DFT results

At the PBEsol+D3(BJ)-ATM level, a (001) slab of barium phosphide (Ba2P) [Fd-3m] (6.6-Å-thick slab) (remark: doubtful) shows a work function Φ of 2.31 eV.